Calculated properties

Compound & Symmetry & Case & Method & Density of states within about 0.2 eV of the Fermi level [states/eV per atom] \\
\hline
Nb4CoAs & P4/mcc & (101) surface, 5.9 Å film & r2SCAN+rVV10 & 0.837 \\